First-principles data

[Stillinger-Weber (force field)] Zn₆SeTe₅ (P3m1, #156): V/N = 27.4 Å^3/atom